r²SCAN on r²SCAN+rVV10 geometries predicts that a surface Cu atom (bonded to 8 Cu, and to 2 O of the adsorbate; 0.1 Å above the adsorbate-free surface's top heavy atom; one of 2 alike) beside reacted O3 (split into O (on Cu) and O2 (on Cu)) on bare Cu(100) surface (adsorption density 0.99 nm⁻²) (remark: other products may be lower) has a Bader charge of Cu (ground state) of 0.42 e and a Bader charge of Cu (with the core hole, counting its charge) of 0.89 e.